First-principles data

Within OFR2, a neutral missing Ni atom (site 1 of 2) in rhombohedral Ga1 Ge1 Ni2 O6 (R3) (40-atom supercell) is found to have a density of states within about 0.4 eV of the Fermi energy of 0.179 states/eV per atom, a spin polarization near the Fermi level of 88.25 %, a total spin magnetic moment of the cell of 8 μ_B and a maximum spin magnetic moment on a single atom of 1.263 μ_B. An Au atom occupying a Zn lattice site in cubic intermetallic MgHfZn2 (Fm-3m) (1 out of 16) was studied in HISS, where its density of states within about 0.4 eV of the Fermi energy equals 0.244 states/eV per atom. A neutral interstitial B atom in monoclinic intermetallic MgGa5 (C2/m) (36-atom supercell) was studied in N12, where its density of states within about 0.4 eV of the Fermi energy equals 0.369 states/eV per atom. A Zn atom occupying a Co lattice site (site 1 of 2) in C14 Laves phase TaCo2 (1 out of 24) was studied in r²SCAN+rVV10, where its density of states within about 0.4 eV of the Fermi energy equals 1.192 states/eV per atom, its spin polarization near the Fermi level equals -13.88 %, its total spin magnetic moment of the cell equals 36.91 μ_B and its maximum spin magnetic moment on a single atom equals 1.677 μ_B.